Simulation summary

PBEsol predicts that Pd3Hg2O2 (space group R-3m) has a ratio of the highest to the lowest resistivity by direction of 6.00 and a phonon-limited resistivity at 300 K along the best direction of 14.37 μΩ cm. PBEsol predicts that MgHg2 (space group I4/mmm) has a ratio of the highest to the lowest resistivity by direction of 1.56, a phonon-limited resistivity at 300 K along the best direction of 10.51 μΩ cm, a resistivity at 300 K of a square wire 8 nm wide of 22.6 μΩ cm, a Drude lifetime of the electrons at 300 K of 8.6 fs, a plasma energy in PBEsol of 6.90 eV and a phonon-limited resistivity at 77 K by Ziman's formula of 2.77 μΩ cm. PBEsol predicts that NaScCu2P2 (space group P-3m1) has a ratio of the highest to the lowest resistivity by direction of 3.12, a phonon-limited resistivity at 300 K along the best direction of 22.17 μΩ cm, a resistivity at 300 K of a square wire 8 nm wide of 51.7 μΩ cm, a Drude lifetime of the electrons at 300 K of 23.7 fs, a plasma energy in PBEsol of 2.68 eV and a phonon-limited resistivity at 77 K by Ziman's formula of 3.65 μΩ cm. PBEsol predicts that CaMgAg5 (space group I-4m2) has a ratio of the highest to the lowest resistivity by direction of 1.01, a phonon-limited resistivity at 300 K along the best direction of 6.91 μΩ cm and a resistivity at 300 K of a square wire 8 nm wide of 23.1 μΩ cm. PBEsol gives Pd5HgSe (space group P4/mmm) a ratio of the highest to the lowest resistivity by direction of 1.28, a phonon-limited resistivity at 300 K along the best direction of 18.47 μΩ cm, a resistivity at 300 K of a square wire 8 nm wide of 47.6 μΩ cm, a Drude lifetime of the electrons at 300 K of 25.3 fs, a plasma energy in PBEsol of 2.99 eV and a phonon-limited resistivity at 77 K by Ziman's formula of 4.05 μΩ cm. PBEsol gives Ni2BiTe (space group P-6m2) a ratio of the highest to the lowest resistivity by direction of 1.36, a phonon-limited resistivity at 300 K along the best direction of 15.57 μΩ cm and a resistivity at 300 K of a square wire 8 nm wide of 27.0 μΩ cm. PBEsol gives La3GaCl3 (space group Pm-3m) a ratio of the highest to the lowest resistivity by direction of 1.00, a phonon-limited resistivity at 300 K along the best direction of 28.33 μΩ cm, a resistivity at 300 K of a square wire 8 nm wide of 80.1 μΩ cm, a Drude lifetime of the electrons at 300 K of 28.8 fs, a plasma energy in PBEsol of 2.45 eV and a phonon-limited resistivity at 77 K by Ziman's formula of 5.07 μΩ cm. PBEsol predicts that YbCoGa5 (space group P4/mmm) has a ratio of the highest to the lowest resistivity by direction of 1.81, a phonon-limited resistivity at 300 K along the best direction of 10.77 μΩ cm, a resistivity at 300 K of a square wire 8 nm wide of 22.7 μΩ cm, a Drude lifetime of the electrons at 300 K of 21.8 fs, a plasma energy in PBEsol of 4.21 eV and a phonon-limited resistivity at 77 K by Ziman's formula of 2.07 μΩ cm. PBEsol predicts that δ-AuSn has a ratio of the highest to the lowest resistivity by direction of 1.40, a phonon-limited resistivity at 300 K along the best direction of 9.91 μΩ cm, a resistivity at 300 K of a square wire 8 nm wide of 23.9 μΩ cm, a Drude lifetime of the electrons at 300 K of 8.3 fs, a plasma energy in PBEsol of 7.35 eV and a phonon-limited resistivity at 77 K by Ziman's formula of 2.48 μΩ cm. PBEsol predicts that SrPtP (space group P-6m2) has a ratio of the highest to the lowest resistivity by direction of 12.88, a phonon-limited resistivity at 300 K along the best direction of 19.31 μΩ cm, a resistivity at 300 K of a square wire 8 nm wide of 27.5 μΩ cm, a Drude lifetime of the electrons at 300 K of 6.9 fs, a plasma energy in PBEsol of 5.05 eV and a phonon-limited resistivity at 77 K by Ziman's formula of 4.98 μΩ cm. PBEsol gives Li3Tl (space group Fm-3m) a ratio of the highest to the lowest resistivity by direction of 1.00, a phonon-limited resistivity at 300 K along the best direction of 15.01 μΩ cm, a resistivity at 300 K of a square wire 8 nm wide of 26.9 μΩ cm, a Drude lifetime of the electrons at 300 K of 7.5 fs, a plasma energy in PBEsol of 6.61 eV and a phonon-limited resistivity at 77 K by Ziman's formula of 2.70 μΩ cm. PBEsol predicts that ZrCuGeAs (space group P4/nmm) has a ratio of the highest to the lowest resistivity by direction of 3.86, a phonon-limited resistivity at 300 K along the best direction of 13.06 μΩ cm and a resistivity at 300 K of a square wire 8 nm wide of 53.4 μΩ cm. PBEsol gives Li2BaMg2Si2 (space group R-3m) a ratio of the highest to the lowest resistivity by direction of 1.07, a phonon-limited resistivity at 300 K along the best direction of 63.83 μΩ cm, a resistivity at 300 K of a square wire 8 nm wide of 162.9 μΩ cm and a product of density and phonon-limited resistivity at 300 K of 176.0 μΩ cm g/cm³. PBEsol gives ScAu4 (space group I4/m) a ratio of the highest to the lowest resistivity by direction of 1.04, a phonon-limited resistivity at 300 K along the best direction of 9.43 μΩ cm and a resistivity at 300 K of a square wire 8 nm wide of 25.6 μΩ cm. PBEsol predicts that B20 RhGe (space group P213) has a ratio of the highest to the lowest resistivity by direction of 1.00, a phonon-limited resistivity at 300 K along the best direction of 65.54 μΩ cm, a resistivity at 300 K of a square wire 8 nm wide of 154.3 μΩ cm, a Drude lifetime of the electrons at 300 K of 31.7 fs, a plasma energy in PBEsol of 1.54 eV and a phonon-limited resistivity at 77 K by Ziman's formula of 11.13 μΩ cm. PBEsol gives Na2Ca2N (space group R-3m) a ratio of the highest to the lowest resistivity by direction of 26.95, a phonon-limited resistivity at 300 K along the best direction of 5.22 μΩ cm and a resistivity at 300 K of a square wire 8 nm wide of 17.5 μΩ cm. PBEsol gives Cu2TiAl (space group Fm-3m) a ratio of the highest to the lowest resistivity by direction of 1.00, a phonon-limited resistivity at 300 K along the best direction of 16.47 μΩ cm, a resistivity at 300 K of a square wire 8 nm wide of 26.1 μΩ cm, a Drude lifetime of the electrons at 300 K of 13.3 fs, a plasma energy in PBEsol of 4.73 eV and a phonon-limited resistivity at 77 K by Ziman's formula of 2.64 μΩ cm. PBEsol predicts that HfBiH (space group P4/nmm) has a ratio of the highest to the lowest resistivity by direction of 1.38, a phonon-limited resistivity at 300 K along the best direction of 54.98 μΩ cm and a resistivity at 300 K of a square wire 8 nm wide of 102.6 μΩ cm. PBEsol gives PdPtBi2 (space group P-3m1) a ratio of the highest to the lowest resistivity by direction of 1.58, a phonon-limited resistivity at 300 K along the best direction of 10.49 μΩ cm, a resistivity at 300 K of a square wire 8 nm wide of 21.4 μΩ cm, a Drude lifetime of the electrons at 300 K of 8.6 fs, a plasma energy in PBEsol of 6.90 eV and a phonon-limited resistivity at 77 K by Ziman's formula of 2.62 μΩ cm. PBEsol predicts that ScAlGe (space group Cmcm) has a ratio of the highest to the lowest resistivity by direction of 1.75, a phonon-limited resistivity at 300 K along the best direction of 16.81 μΩ cm, a resistivity at 300 K of a square wire 8 nm wide of 32.5 μΩ cm, a Drude lifetime of the electrons at 300 K of 15.0 fs, a plasma energy in PBEsol of 3.92 eV and a phonon-limited resistivity at 77 K by Ziman's formula of 2.55 μΩ cm. PBEsol predicts that ThAlSi2 (space group P-3m1) has a ratio of the highest to the lowest resistivity by direction of 3.51, a phonon-limited resistivity at 300 K along the best direction of 17.60 μΩ cm, a resistivity at 300 K of a square wire 8 nm wide of 30.3 μΩ cm, a Drude lifetime of the electrons at 300 K of 13.5 fs, a plasma energy in PBEsol of 3.96 eV and a phonon-limited resistivity at 77 K by Ziman's formula of 3.11 μΩ cm. PBEsol predicts that Sr2As (space group I4/mmm) has a ratio of the highest to the lowest resistivity by direction of 5.67, a phonon-limited resistivity at 300 K along the best direction of 58.54 μΩ cm, a resistivity at 300 K of a square wire 8 nm wide of 106.2 μΩ cm, a Drude lifetime of the electrons at 300 K of 25.5 fs, a plasma energy in PBEsol of 1.54 eV and a phonon-limited resistivity at 77 K by Ziman's formula of 16.76 μΩ cm. PBEsol gives ScIrH (space group Pmma) a ratio of the highest to the lowest resistivity by direction of 2.18, a phonon-limited resistivity at 300 K along the best direction of 7.78 μΩ cm and a resistivity at 300 K of a square wire 8 nm wide of 16.8 μΩ cm. PBEsol predicts that θ-CuGa2 has a ratio of the highest to the lowest resistivity by direction of 1.34, a phonon-limited resistivity at 300 K along the best direction of 6.46 μΩ cm, a resistivity at 300 K of a square wire 8 nm wide of 13.9 μΩ cm, a Drude lifetime of the electrons at 300 K of 11.0 fs, a plasma energy in PBEsol of 7.92 eV and a phonon-limited resistivity at 77 K by Ziman's formula of 1.27 μΩ cm.